The (112) face of Tb2Ir2Cu [Immm] was studied in RPA, on RPBE's structures, where its adsorption energy of CO in the RPA equals -1.91 eV. Within RPA, on RPBE's structures, the (001) face of Nd2Ni2Al [Immm] is found to have an adsorption energy of CO in the RPA of -1.01 eV.